DFT results

## InAlPt (P4/nmm, #129), (1,1) superlattice
HSE06 hybrid DFT results
density of states within about 0.4 eV of the Fermi level: 0.331 states/eV per atom

## Mn₃Ti₃O (P31m, #157), (1,1) superlattice
DFT (PBEsol) results
density of states within about 0.4 eV of the Fermi level: 1.035 states/eV per atom
spin polarisation near the Fermi level: -10.85 %
largest spin moment on one atom: 2.680 μB

## TiTa (P6̄m2, #187), (1,1) superlattice
vdW-DF-C09 results
density of states within about 0.4 eV of the Fermi level: 1.394 states/eV per atom

## Ru₂Mn₂ScLuSi₄ (C222, #21)
optPBE-vdW results
density of states within about 0.4 eV of the Fermi level: 0.517 states/eV per atom
spin polarisation near the Fermi level: -8.66 %
largest spin moment on one atom: 2.533 μB

## W₃NbTa₂ (R3̄m, #166)
WC results
density of states within about 0.4 eV of the Fermi level: 0.689 states/eV per atom

## OsN₂ (Pnnm, #58)
LAK results
density of states within about 0.4 eV of the Fermi level: 0.305 states/eV per atom

## Fe2Ga (P-3m1)
HSE06 hybrid DFT results
density of states within about 0.4 eV of the Fermi level: 0.224 states/eV per atom
spin polarisation near the Fermi level: 6.86 %
largest spin moment on one atom: 2.791 μB

## SnZnTe₂ (R3̄m, #166), (1,1) superlattice
r2SCAN meta-GGA results
density of states within about 0.4 eV of the Fermi level: 0.273 states/eV per atom

## ZnZr₂N (Cmcm, #63)
SG4 results
density of states within about 0.4 eV of the Fermi level: 0.460 states/eV per atom

## Al₂Ni₄Ir₂C (P4/mmm, #123)
r2SCAN meta-GGA results
density of states within about 0.4 eV of the Fermi level: 0.360 states/eV per atom

## Pd₆CoZn (P3̄m1, #164), (2,2) superlattice
optPBE-vdW results
density of states within about 0.4 eV of the Fermi level: 1.144 states/eV per atom
spin polarisation near the Fermi level: -36.83 %
largest spin moment on one atom: 1.981 μB

## lautite (CuAsS) (Pnma)
SG4 results
density of states within about 0.4 eV of the Fermi level: 0.108 states/eV per atom

## Mo6MgCd (Pm-3), 1 + 1 superlattice
OFR2 results
remark: doubtful: the average over energy may be far from the value at the Fermi level itself, and can even change the other way
density of states within about 0.4 eV of the Fermi level: 0.588 states/eV per atom

## ordered Al₀.₅In₀.₅Se (Pmmm, #47), (3,3) superlattice
HSE06 hybrid DFT results
density of states within about 0.4 eV of the Fermi level: 0.208 states/eV per atom

## BaAg2Sb2 (I4/mmm)
SCAN results
density of states within about 0.4 eV of the Fermi level: 0.361 states/eV per atom

## Heusler AlNi₂Ta
v2-sregTM results
density of states within about 0.4 eV of the Fermi level: 0.608 states/eV per atom

## WCrZn₂N₄ (P3m1, #156), (2,2) superlattice
DFT (PBEsol) results
density of states within about 0.4 eV of the Fermi level: 0.138 states/eV per atom

## MoP₂ (Cmc2₁, #36)
r2SCAN meta-GGA results
density of states within about 0.4 eV of the Fermi level: 0.167 states/eV per atom

## TiNbIr2SiGe (P3m1), 1 + 1 superlattice
MS-PBEl results
remark: doubtful: the cells may differ in a second way, such as a distortion that only some of them made, so their differences needn't come from the stated change
density of states within about 0.4 eV of the Fermi level: 0.470 states/eV per atom

## HfCoPdIn (P4/nmm)
r2SCAN meta-GGA results
density of states within about 0.4 eV of the Fermi level: 0.412 states/eV per atom
spin polarisation near the Fermi level: 9.69 %
largest spin moment on one atom: 1.441 μB

## PdIrHf₂Si₂ (Pmc2₁, #26), (1,1) superlattice
r2SCAN meta-GGA results
density of states within about 0.4 eV of the Fermi level: 0.477 states/eV per atom

## Cu₃AsSe₂S₂ (Cmm2, #35), (1,1) superlattice
optB88-vdW results
density of states within about 0.4 eV of the Fermi level: 0.447 states/eV per atom

## Al₃CuAg₂WMo (P4mm, #99), (1,1) superlattice
r2SCAN+rVV10 results
remark: doubtful: the average over energy may be far from the value at the Fermi level itself, and can even change the other way
density of states within about 0.4 eV of the Fermi level: 0.557 states/eV per atom

## Ir₂CoMo (P4/mmm, #123)
WC results
density of states within about 0.4 eV of the Fermi level: 0.983 states/eV per atom

## ordered Y₂Al₀.₅Ga₀.₅Sn₂ (Pmmn, #59), (2,2) superlattice
HISS results
density of states within about 0.4 eV of the Fermi level: 0.369 states/eV per atom

## Cu₂ScLuSi₂ (P6̄m2, #187), (2,2) superlattice
optB88-vdW results
density of states within about 0.4 eV of the Fermi level: 0.415 states/eV per atom

## MgGaZn₂ (C2/m, #12)
r2SCAN+D4 results
density of states within about 0.4 eV of the Fermi level: 0.300 states/eV per atom

## Mg2Pt2AlGa (P-3m1), 2 + 2 superlattice
DFT-LDA results
density of states within about 0.4 eV of the Fermi level: 0.315 states/eV per atom

## ordered Mg₀.₅Cd₀.₅Y₃Al₂ (P4/mmm, #123), (1,1) superlattice
r2SCAN meta-GGA results
density of states within about 0.4 eV of the Fermi level: 0.512 states/eV per atom

## Cu₃YP₂ (P3̄m1, #164)
SCAN+rVV10 results
density of states within about 0.4 eV of the Fermi level: 0.087 states/eV per atom

## NbHfSeSTe₂ (P3m1, #156), (2,2) superlattice
HSE06 hybrid DFT results
density of states within about 0.4 eV of the Fermi level: 0.381 states/eV per atom

## TaMoRhCu5 (Amm2), 1 + 1 superlattice
r2SCAN meta-GGA results
density of states within about 0.4 eV of the Fermi level: 0.724 states/eV per atom